DFT results

r2SCAN run on WV2 (I4/mmm, no. 139), neutral vacant tungsten site, 27 atoms per supercell finished: mean outward NN displacement Δr around the defect = -0.082 angstrom, maximum displacement of a host atom from its unrelaxed position = 0.082 angstrom
r2SCAN run on Cd4Zn2S5Te (P3m1), neutral Cd-on-Zn antisite (next to 4 S), 36-atom cell finished: mean outward NN displacement Δr around the defect = 0.156 angstrom, maximum displacement of a host atom from its unrelaxed position = 0.160 angstrom
r2SCAN run on MgCaBa3 (Cmcm, no. 63), neutral calcium-on-barium antisite (4-fold site), 30 atoms per supercell finished: mean outward NN displacement Δr around the defect = -0.348 angstrom, maximum displacement of a host atom from its unrelaxed position = 0.454 angstrom
r2SCAN+rVV10 run on VMo2Se2Te4 (P3m1, no. 156), neutral vacant selenium site (site 2 of 2), 36 atoms per supercell finished: mean outward NN displacement Δr around the defect = 0.330 angstrom, maximum displacement of a host atom from its unrelaxed position = 1.843 angstrom
r2SCAN run on Zr2Ti3NbN6 (P3m1), neutral Nb-on-Zr antisite (site 2 of 2), 48-atom cell finished: mean outward NN displacement Δr around the defect = -0.006 angstrom
r2SCAN run on SrMg4In8 (C2/m), neutral In vacancy (14-fold site), 26-atom cell finished: mean outward NN displacement Δr around the defect = -0.057 angstrom, maximum displacement of a host atom from its unrelaxed position = 0.233 angstrom
r2SCAN run on VHf4C5 (I4/mmm, no. 139), neutral vanadium-on-hafnium antisite (site 1 of 2), 50 atoms per supercell finished: mean outward NN displacement Δr around the defect = -0.064 angstrom, maximum displacement of a host atom from its unrelaxed position = 0.235 angstrom
r2SCAN run on CuBa2O2F2 (I4/mmm, no. 139), neutral vacant fluorine site, 35 atoms per supercell finished: mean outward NN displacement Δr around the defect = 0.070 angstrom, maximum displacement of a host atom from its unrelaxed position = 0.128 angstrom
r2SCAN run on HfZr3Ti4N4 (Pm), neutral N vacancy (next to 4 Ti and 2 Zr), 24-atom cell finished: mean outward NN displacement Δr around the defect = 0.055 angstrom, maximum displacement of a host atom from its unrelaxed position = 0.109 angstrom
r2SCAN run on ordered Hf0.375Ti0.625Si (Pm, no. 6), neutral vacant titanium site (site 4 of 5), 32 atoms per supercell finished: mean outward NN displacement Δr around the defect = -0.055 angstrom, maximum displacement of a host atom from its unrelaxed position = 0.104 angstrom
r2SCAN run on ZnIr7 (Fm-3m, no. 225), neutral vacant zinc site, 32 atoms per supercell finished: mean outward NN displacement Δr around the defect = -0.053 angstrom, maximum displacement of a host atom from its unrelaxed position = 0.053 angstrom
HSE06 run on BiAuSr2O6 (C2/m, no. 12), neutral vacant gold site, 50 atoms per supercell finished: mean outward NN displacement Δr around the defect = 0.118 angstrom, maximum displacement of a host atom from its unrelaxed position = 0.164 angstrom